Computed values

formula  system  method  remark  E_act (adsorbed reactants → TS) [eV]  ETS (relative to separated reactants) [eV]  Ea (reverse) [eV]
α-quartz SiO2(10-10) with 7.6 × 10¹⁴ vicinal silanols cm⁻²  etch step (*O)2Si(OH)2 + H2O(g) → (*O)Si(OH)3 + *OH (H2O breaking the Si-O back bond; once the site has reacted with 1 H2O), 1.31 nm² slab model  rev-vdW-DF2//r2SCAN+rVV10  r2SCAN+rVV10 missed its lab check on barriers; a higher saddle may lie on the way  1.70  1.07  1.01